DFT results

## H_i in a melt-quenched a-InGaZnO4 model, dT/dt = -270 K/ps during the quench, average over samples
DFT (r2SCAN) results
remark: a learned potential made the glass; not checked against measurements; the RPA puts such levels lower in energy
transition level below conduction band (+1/-1, between each charge's most stable site, counting only the hydride at -1): -0.99 eV

## α-cristobalite SiO2(101) terminated by 4.9 non-geminal single silanol groups per nm², reaction O-Si(SiCl3)Cl2* + H2O → O-Si(SiCl3)Cl(OH)* + HCl (co-reactant's ligand exchange; following O-H* + Si2Cl6 → O-Si(SiCl3)Cl2* + HCl; the grafted Si is bonded to one O of the surface; SiCl3 = trichlorosilyl), lateral cell area of 1.63 nm²
transition-state theory on r2SCAN+rVV10 results
remark: this method missed its lab check on barriers
log10 of the rate of crossing the barrier in s⁻¹ (from the gas at 1 Torr, per free site, 100 °C): 2.5
log10 of the rate of crossing the barrier in s⁻¹ (from the gas at 1 Torr, per free site, 200 °C): 2.4
log10 of the rate of crossing the barrier in s⁻¹ (from the gas at 1 Torr, per free site, 300 °C): 2.4
log10 of the rate of crossing the barrier in s⁻¹ (from the gas at 1 Torr, per free site, 400 °C): 2.4
log10 of the rate constant of crossing the barrier in s⁻¹ (from the adsorbed state, 100 °C): 4.9
log10 of the rate constant of crossing the barrier in s⁻¹ (from the adsorbed state, 200 °C): 6.5